First-principles data

Within HSE06 hybrid DFT, interstitial H (charge 0; as H on metal; nearest metals In at 2.0 Å, In at 2.1 Å, Zn at 3.1 Å, In at 3.2 Å and In at 3.5 Å) in amorphous InZnO_x (In/Zn = 5/1) (remark: not checked against measurements; a learned potential made the glass; the structure isn't a minimum in HSE06) is found to have a negative-U indicator E(q) − [E(q+1) + E(q−1)]/2, positive if this form is never stable, counting only the hydride at -1 of 2.25 eV.
An O vacancy holding one H (charge 0; as H on metal; the missing O was bonded to 4 Ga; nearest metals Ga at 1.9 Å, Ga at 2.1 Å, Ga at 2.5 Å, Ga at 2.5 Å and Ga at 2.6 Å) in amorphous InGaO_x (In/Ga = 1/5) was studied in HSE06 hybrid DFT (remark: not checked against measurements; a learned potential made the glass; it may ionize in a larger cell), where its energy relative to the average of the two neighboring charge states (positive if this form is never stable) equals 1.41 eV.